Computed values

the tetragonal Y5Sb4S (110) surface (space group I4/m) (Sb-terminated, with Y beneath and, on the other side, YSb-terminated, with YSb beneath) was studied in r2SCAN+rVV10, where its surface energy averaged over both terminations equals 1.02 J m-2 and its average of the principal surface stresses (mean of both faces, tension positive) equals 1.0 N/m.